{"compound": "PtCu3Al3", "space_group": "R3m", "system": "substitutional Hg on the Al site (next to 9 Al and 3 Pt), substituted fraction x = 1/12", "method": "r²SCAN+SOC", "remark": "doubtful: it includes the strain energy of another functional's geometry", "substitution energy [eV]": 1.5}
{"compound": "Pt2SSe2Te", "space_group": "Cm", "system": "substitutional I on the S site (site 1 of 2), substituted fraction x = 1/6", "method": "optB88-vdW", "remark": "doubtful: it includes the strain energy of another functional's geometry", "substitution energy [eV]": 0.6}